crystal, symmetry, theory, calculated least direct gap [eV]
antifluorite distrontium silicide, -, hybrid DFT (HSE06), 0.77
KZnSb, P6_3/mmc, hybrid DFT (HSE06), 1.42